DFT results

crystal, symmetry, system, theory, remark, result
Hf2Au, I4/mmm, +0.75% biaxial strain in the (001) plane, PET-MAD-S 1.6 (machine-learned potential), -, softest optical mode frequency at q = 0 (negative if unstable) 84.92 cm-1
SnGeO2, P4/nmm, -3% biaxial strain in the (001) plane, r2SCAN+rVV10, -, softest optical mode frequency at q = 0 (negative if unstable) 61.30 cm-1
α-quartz SiO2, P3221, -, CHGNet 0.3.0+D3(BJ) (machine-learned potential), -, softest optical mode frequency at q = 0 (negative if unstable) 114.2 cm-1
trigonal GaHPbSn, "P3m1, no. 156", -, DFT (r2SCAN), -, softest optical mode frequency at q = 0 (negative if unstable) -87.19 cm-1
tetragonal PbPd2Sc2, "P4/mbm, no. 127", -, PET-OMat-S (machine-learned potential), -, softest optical mode frequency at q = 0 (negative if unstable) 43.84 cm-1
orthorhombic Ag2F12HfMo, "Cmmm, no. 65", -, rev-vdW-DF2, doubtful, softest optical mode frequency at q = 0 (negative if unstable) -43.01 cm-1
cinnabar-type HgTe, -, -, PET-MAD-S 1.6 (machine-learned potential), -, softest optical mode frequency at q = 0 (negative if unstable) 21.23 cm-1
InGaO3, R3c, +0.8% uniaxial strain along [11-20], SevenNet-l3i5 (machine-learned potential), -, softest optical mode frequency at q = 0 (negative if unstable) 127.6 cm-1
trigonal C2Hf2NTa, "P-3m1, no. 164", -, MACE-MPA-0 (machine-learned potential), -, softest optical mode frequency at q = 0 (negative if unstable) 93.42 cm-1
cubic O3SnSr, "Pm-3m, no. 221", -, rev-vdW-DF2, -, softest optical mode frequency at q = 0 (negative if unstable) 53.55 cm-1
Cs4BiVCl12, R-3m, -, MACE-MPA-0 (machine-learned potential), -, softest optical mode frequency at q = 0 (negative if unstable) 17.18 cm-1
orthorhombic Ga2NbTi, "Pmmm, no. 47", "biaxial ε∥ = -2.25%, (001) plane", SevenNet-l3i5 (machine-learned potential), -, softest optical mode frequency at q = 0 (negative if unstable) 76.40 cm-1
orthorhombic Al2BiLaO6, "Imm2, no. 44", -, MACE-MPA-0 (machine-learned potential), -, softest optical mode frequency at q = 0 (negative if unstable) -72.82 cm-1
Sn3Si5, P-43m, -, GFN1-xTB (tight binding), -, softest optical mode frequency at q = 0 (negative if unstable) 30.14 cm-1
hexagonal ClMg2P, "P-6m2, no. 187", -, PBE+D4, doubtful, softest optical mode frequency at q = 0 (negative if unstable) 145.4 cm-1
trigonal CdHgS3Zn, "P3m1, no. 156", "biaxial ε∥ = -3.6%, (0001) plane", DFT (PBEsol), -, softest optical mode frequency at q = 0 (negative if unstable) 24.48 cm-1
Rb3TaO8, I-42m, -, DFT (PBEsol), -, softest optical mode frequency at q = 0 (negative if unstable) 32.86 cm-1; average electronic part of the relative permittivity 2.787; long-wavelength refractive index n∞ averaged over polarisation directions 1.669; birefringence (ne − no) 0.007
SnSi4C5, P3m1, -, GFN1-xTB (tight binding), -, softest optical mode frequency at q = 0 (negative if unstable) 87.96 cm-1
xenotime-type O4PSc, -, -1.5% [110] uniaxial strain, DFT (PBEsol), -, softest optical mode frequency at q = 0 (negative if unstable) 117.1 cm-1; average electronic part of the relative permittivity 3.848; long-wavelength refractive index n∞ averaged over polarisation directions 1.962
cubic AgAlCuNi, "F-43m, no. 216", -, EAM (force field), -, softest optical mode frequency at q = 0 (negative if unstable) 150.3 cm-1
tetragonal AlGaP2, "P-4m2, no. 115", -, DFT (PBE), -, softest optical mode frequency at q = 0 (negative if unstable) 122.8 cm-1; average electronic part of the relative permittivity 9.344
rhombohedral Hf3N8Si3, "R3, no. 146", -, PET-OMAD-S (machine-learned potential), -, softest optical mode frequency at q = 0 (negative if unstable) 79.06 cm-1
rhombohedral GeN2Zn, "R3m, no. 160", -, vdW-DF-cx, -, softest optical mode frequency at q = 0 (negative if unstable) 122.5 cm-1
PbMgF4, Pmn21, -, PET-MAD-S 1.6 (machine-learned potential), -, softest optical mode frequency at q = 0 (negative if unstable) -173.0 cm-1
Y2RhZn, P4/mmm, +3% biaxial strain in the (001) plane, MACE-MPA-0 (machine-learned potential), -, softest optical mode frequency at q = 0 (negative if unstable) 65.36 cm-1
orthorhombic CN4Nb3Zr2, "Immm, no. 71", -, MACE-MPA-0 (machine-learned potential), -, softest optical mode frequency at q = 0 (negative if unstable) -64.38 cm-1
rhombohedral AlAs2Ga, "R3m, no. 160", lattice fixed to that of GaAlP2, PET-OMat-S (machine-learned potential), -, softest optical mode frequency at q = 0 (negative if unstable) 42.58 cm-1
trigonal Al3GaN4, "P3m1, no. 156", "uniaxial strain ∥ [0001]: +1.6%, transverse dimensions constant", PET-MAD-S 1.6+D3(BJ) (machine-learned potential), -, softest optical mode frequency at q = 0 (negative if unstable) 134.7 cm-1
NiSi2, Fm-3m, -, DFT (PBEsol), -, softest optical mode frequency at q = 0 (negative if unstable) 310.1 cm-1
Al2PAs, R3m, -, DFT (PBEsol), -, softest optical mode frequency at q = 0 (negative if unstable) 85.20 cm-1; average electronic part of the relative permittivity 8.931
InN, -, "biaxial ε∥ = -1.5%, (0001) plane", GFN1-xTB (tight binding), -, softest optical mode frequency at q = 0 (negative if unstable) 67.92 cm-1
W2MoS6, P3m1, "+3% biaxial strain in the (0001) plane, other dimensions held", GFN1-xTB (tight binding), doubtful: it relaxed to a cell whose proportions differ from the given one's by over 8%, softest optical mode frequency at q = 0 (negative if unstable) 17.74 cm-1